First-principles data

MoZn7 (Fm-3m), holes / HSE06 + SOC / highest power factor over relaxation time (300 K): 0.14 ×10¹⁰ W/(m K² s) / highest power factor over relaxation time (600 K): 0.51 ×10¹⁰ W/(m K² s) / highest power factor over relaxation time (900 K): 0.89 ×10¹⁰ W/(m K² s)
PbBiO(AsO4) (C2/m) / DFT (r2SCAN) (remark: has imaginary modes) / electronic permittivity: 4.68 / refractive index: 2.16 / birefringence: 0.114 / reflectance below the gap: 0.135 / electronic polarisability: 15.8 Å³ per formula unit / highest polar longitudinal frequency: 878 cm-1
zinc tungsten nitride ZnWN2 (#194), at 300 K / DFT (r2SCAN) / frequency below which heat is carried (50%): 145 cm-1 / frequency below which heat is carried (90%): 232 cm-1
HoB4 (holmium tetraboride) (#127) / r2SCAN + SOC (remark: The undoped crystal's own electrons and holes change the coefficient by 10 μV/K or more up to 10²¹ per cm³ at 300 K, up to 10²¹ at 600 K and up to 10²¹ at 900 K, and the second set's often at heavier doping and lower temperature too. Those values hang on the overlap, and on giving electrons and holes the same relaxation time. r2SCAN can close a real gap) / undoped Seebeck coefficient with scattering by density of states (300 K): 2 μV/K / undoped Seebeck coefficient with scattering by density of states (600 K): -3 μV/K / undoped Seebeck coefficient with scattering by density of states (900 K): -6 μV/K